Crystal & Space group & Method & Bulk modulus B$_{0}$ [GPa] \\
\hline
Pd$_{2}$Au$_{3}$In$_{2}$ & C2/m, No. 12 & DFT-r2SCAN & 130 \\
Y$_{2}$NiZn$_{7}$ & P$\bar{4}$m2, No. 115 & DFT-r2SCAN & 90 \\
BiSiF$_{7}$ & P2$_{1}$, No. 4 & DFT-r2SCAN & 48 \\
CuPdF$_{4}$ & P2$_{1}$/c, No. 14 & DFT-r2SCAN & 43 \\
ordered Ba$_{0.25}$Sr$_{0.75}$O & Pm$\bar{3}$m, No. 221 & DFT-r2SCAN & 88 \\
LaRhTe & P3m1 & DFT-r2SCAN & 94 \\
Sr$_{2}$In$_{2}$Bi$_{2}$Sb & C2/m, No. 12 & r2SCAN+rVV10 & 33 \\
Sr$_{6}$Ca$_{7}$ & R$\bar{3}$m, No. 166 & DFT-r2SCAN & 15 \\
ScZn2Ga3 & Cmmm & DFT-r2SCAN & 85 \\
Sr$_{2}$PdZrO$_{6}$ & P2$_{1}$/c, No. 14 & DFT-r2SCAN & 170 \\
TaRh$_{3}$Zn$_{2}$ & Cmmm, No. 65 & DFT-r2SCAN & 214 \\
LaMg$_{2}$Ni & Cmcm, No. 63 & DFT-r2SCAN & 53 \\
Nb5Si & Cmmm & DFT-r2SCAN & 180 \\
Y$_{8}$CoCu$_{2}$ & C2/m, No. 12 & DFT-r2SCAN & 52 \\
YMg2Al9 & R-3m & DFT-r2SCAN & 76 \\
NiIr$_{5}$ & Amm2, No. 38 & DFT-r2SCAN & 343 \\